DFT results

| compound | case | functional | result |
|---|---|---|---|
| second intermediate in the aqueous cleavage of the Si-Si bond of Si(OH)3-SiH2PH2 (a cluster model of phosphorus-doped silicon) by water | 3 further explicit waters, in pure water, associative path; at this point: with the bond broken and a new group on the center | ωB97M-V/SMD//B3LYP-D4 | q_IAO(central Si) 1.95 e; partial charge on the leaving silicon from intrinsic atomic orbital analysis -0.16 e |
| intermediate 2 of the OH⁻-induced Si-Si bond cleavage of SiH(SiH3)2-SiH3, a cluster model of silicon, in water | 6 further explicit waters, etchant at 1 mol/L, associative path; at this point: with the bond broken and a new group on the center | ωB97M-V/SMD//B3LYP-D4 | q_IAO(central Si) 0.66 e; partial charge on the leaving silicon from intrinsic atomic orbital analysis -0.20 e; Wiberg bond index of the newly formed Si–O bond 0.74 |